Calculated properties

Ti2ZnAl (P4/mmm), neutral aluminum-on-zinc antisite defect (Al_Zn), 32-atom supercell, referenced to the pure elements; PBEsol; E_f -0.32 eV
AgCd2AlSe4 (I-42m), neutral Kr interstitial, 32-atom cell, from the pure elements; PBEsol; E_f 2.65 eV
Nb4O5 (P4_2/nmc), selenium-for-oxygen substitution (Se_O) (site 1 of 2), 1/20 substitution; r2SCAN; lattice constant a 6.763 Å; unit-cell edge length c 4.829 Å; average distance from the dopant site to its 4 nearest neighbors 2.436 Å; relative change in volume per atom 3.493 %
ZrTi3Ta6Si8 (P1); r²SCAN+SOC; average DOS within approximately ±0.4 eV of the Fermi level 0.389 states/eV per atom
CaPdAgSi2 (100) surface (I-4m2), film 8.4 angstroms in thickness; r²SCAN+D3(BJ); surface formation energy 1.41 J/m²
Ag9Cu (C2/m), (110) surface, 11.2 Å film; PBEsol; surface formation energy 1.23 J/m²
ordered CdS0.75Se0.25 (R3m); HSE06; computed largest spacing between adjacent energy levels near the Fermi level 1.647 eV; computed energy of the lowest unoccupied state relative to the highest occupied state 1.647 eV
Y2Sc3AlN6 (C2), neutral Al vacancy, 48-atom cell, from the pure elements; r2SCAN; E_f 7.01 eV
α-PbO (P4/nmm), arsenic-for-lead substitution (As_Pb), 1/16 substitution; vdW-DF-cx (remark: doubtful: it includes the strain energy of another functional's geometry); ΔE_sub 1.42 eV
IrPd3 (I4/mmm), neutral missing iridium atom (V_Ir), 32-atom host supercell; BEEF-vdW; average DOS within approximately ±0.4 eV of the Fermi level 1.479 states/eV per atom
YHBrI (R3m), freestanding sheet, layer count 2; PET-OMat-S+D3(BJ) (machine-learned potential); cleaving energy 0.28 J/m²
Nb3CrAl2C2 (P3m1); rev-vdW-DF2; average DOS within approximately ±0.4 eV of the Fermi level 0.498 states/eV per atom